Calculated properties

W5Re24 (No. 217); r²SCAN; E_form -0.02 eV atom⁻¹
MgHg2Cd8TcS12 (P1); r2SCAN+rVV10; E_form -0.65 eV atom⁻¹
Na2Mo2S3 (P-1); r²SCAN; E_form -1.00 eV atom⁻¹
PdGe11O24 (No. 15); r2SCANh; E_form -1.67 eV atom⁻¹
RbHTe2O6F2 (No. 1); r2SCAN+rVV10; E_form -1.47 eV atom⁻¹
YNiSn3 (Cmmm); r²SCAN; E_form -0.47 eV atom⁻¹
CsCuTeS7 (No. 4); PBEsol; E_form -0.21 eV atom⁻¹
Ba24LaO25 (No. 87); SCAN; E_form -2.81 eV atom⁻¹